Computed values

Q: What does DFT (PBEsol) give for WNb6 (C2/m)?
A: The D(E) averaged from about 0.4 eV below to about 0.4 eV above EF is 1.197 states/eV per atom.

Task: estimate the LDA+U result for As substituting for Ta (site 2 of 2) in 6R-TaSe2 (R3m) (1 in 8).
Answer: D(E) averaged from about 0.4 eV below to about 0.4 eV above EF 0.405 states/eV per atom

Task: estimate the r2SCAN meta-GGA result for hexagonal HfPdZn₄ (P6/mmm, No. 191).
Answer: D(E) averaged from about 0.4 eV below to about 0.4 eV above EF 0.313 states/eV per atom

Task: estimate the SG4 result for tetragonal TaRu₅Al₄ (P4/mmm, No. 123).
Answer: D(E) averaged from about 0.4 eV below to about 0.4 eV above EF 0.560 states/eV per atom

Task: estimate the r2SCAN meta-GGA result for a neutral zinc-site vacancy (V_Zn) in rhombohedral ZnB₂CrO₆ (R3̄, No. 148) (40-atom host supercell).
Answer: D(E) averaged from about 0.4 eV below to about 0.4 eV above EF 0.188 states/eV per atom, degree of spin polarisation around EF 99.75 %, total magnetization of the cell 6 μ_B and largest local magnetic moment (spin contribution) 1.972 μ_B

Task: estimate the DFT-LDA result for tetragonal Hf₃ZrC₂N₂ (P4mm, No. 99) (remark: doubtful).
Answer: D(E) averaged from about 0.4 eV below to about 0.4 eV above EF 0.186 states/eV per atom

Task: estimate the DFT-LDA result for tetragonal Ti₂Pt₂Pd (P4/mbm, No. 127).
Answer: D(E) averaged from about 0.4 eV below to about 0.4 eV above EF 0.755 states/eV per atom

Q: What does DFT-LDA give for orthorhombic Zr₄C₂NO (Cmmm, No. 65)?
A: The D(E) averaged from about 0.4 eV below to about 0.4 eV above EF is 0.290 states/eV per atom.

Q: What does HSE06 hybrid DFT give for a neutral zinc-site vacancy (V_Zn) (next to 3 Au, 4 Cu, 1 Ni and 6 Zn) in rhombohedral NiAuCu₂Zn₄ (R3̄m, No. 166) (32-atom host supercell)?
A: The D(E) averaged from about 0.4 eV below to about 0.4 eV above EF is 0.244 states/eV per atom.

Q: What does vdW-DF3-opt2 give for a neutral Zn vacancy in CaZr2Zn6 (P6/mmm) (27-atom cell)?
A: The D(E) averaged from about 0.4 eV below to about 0.4 eV above EF is 0.699 states/eV per atom.

Q: What does DFT (PBEsol) give for In substituting for Ag in LaPd4Ag2 (I4/mmm) (1 in 8)?
A: The D(E) averaged from about 0.4 eV below to about 0.4 eV above EF is 0.392 states/eV per atom.

Task: estimate the r²SCAN-L result for Ga2AlTe4 (I-42m) (remark: doubtful: it relaxed to a cell whose proportions differ from the given one's by over 8%).
Answer: D(E) averaged from about 0.4 eV below to about 0.4 eV above EF 0.338 states/eV per atom

Task: estimate the DFT-LDA result for a neutral native sulfur interstitial (Sᵢ) in rhombohedral MnSnIn₄S₈ (R3m, No. 160) (28-atom host supercell) (remark: not the ground state).
Answer: D(E) averaged from about 0.4 eV below to about 0.4 eV above EF 0.268 states/eV per atom, degree of spin polarisation around EF -65.68 %, total magnetization of the cell 3.902 μ_B and largest local magnetic moment (spin contribution) 2.229 μ_B

Q: What does MGGAC give for rhombohedral ordered Ta₀.₅Nb₀.₅C (R3m, No. 160)?
A: The D(E) averaged from about 0.4 eV below to about 0.4 eV above EF is 0.328 states/eV per atom.

Q: What does HSE06 hybrid DFT give for tin replacing zirconium (Sn_Zr) (site 3 of 3) in triclinic HfZr₅N₅ (P1̄, No. 2) (on 1 of 15 sublattice sites)?
A: The D(E) averaged from about 0.4 eV below to about 0.4 eV above EF is 0.302 states/eV per atom.

Task: estimate the HSE06 hybrid DFT result for titanium replacing scandium (Ti_Sc) (next to 6 Cl) in rhombohedral Sc₇BCl₁₂ (R3̄, No. 148) (on 1 of 14 sublattice sites) (remark: doubtful: the cells may be in different spin or electronic states, so their differences needn't come from the stated change).
Answer: D(E) averaged from about 0.4 eV below to about 0.4 eV above EF 0.087 states/eV per atom, degree of spin polarisation around EF 0.90 % and total magnetization of the cell 3 μ_B

Q: What does HSE06 hybrid DFT give for a neutral zirconium-site vacancy (V_Zr) (8-fold site) in tetragonal Zr₃AgZn₂ (P4/mmm, No. 123) (24-atom host supercell)?
A: The D(E) averaged from about 0.4 eV below to about 0.4 eV above EF is 0.639 states/eV per atom.

Task: estimate the r2SCAN meta-GGA result for nickel replacing cobalt (Ni_Co) in cubic TiCo₄Pt (F4̄3m, No. 216) (on 1 of 16 sublattice sites) (remark: doubtful).
Answer: D(E) averaged from about 0.4 eV below to about 0.4 eV above EF 1.009 states/eV per atom, degree of spin polarisation around EF -55.70 %, total magnetization of the cell 24.2 μ_B and largest local magnetic moment (spin contribution) 1.891 μ_B

Q: What does AM05 give for Nb3Zr3GeSi2 (P-62m)?
A: The D(E) averaged from about 0.4 eV below to about 0.4 eV above EF is 0.646 states/eV per atom.

Task: estimate the r2SCAN meta-GGA result for a neutral strontium-site vacancy (V_Sr) (16-fold site) in hexagonal Sr₅Al₅Sn (P6̄m2, No. 187) (44-atom host supercell).
Answer: D(E) averaged from about 0.4 eV below to about 0.4 eV above EF 0.429 states/eV per atom

Q: What does LDA (VWN) give for S substituting for O (next to 2 Al and 1 Pt) in PtAlO4 (I41md) (1 in 16)?
A: The D(E) averaged from about 0.4 eV below to about 0.4 eV above EF is 0.426 states/eV per atom.

Q: What does HSE06 hybrid DFT give for a neutral indium-site vacancy (V_In) (site 1 of 3) in tetragonal Sc₂RhIn₈ (P4/mmm, No. 123) (33-atom host supercell)?
A: The D(E) averaged from about 0.4 eV below to about 0.4 eV above EF is 0.311 states/eV per atom.

Task: estimate the DFT (PBEsol) result for a neutral lanthanum-site vacancy (V_La) in tetragonal LaMn₂BSi₂ (P4/mmm, No. 123) (24-atom host supercell).
Answer: D(E) averaged from about 0.4 eV below to about 0.4 eV above EF 0.555 states/eV per atom, degree of spin polarisation around EF -26.14 %, total magnetization of the cell 5.311 μ_B and largest local magnetic moment (spin contribution) 0.728 μ_B

Q: What does GFN1-xTB (tight binding) give for rhombohedral SnGe₁₁ (R3, No. 146)?
A: The D(E) averaged from about 0.4 eV below to about 0.4 eV above EF is 0.106 states/eV per atom.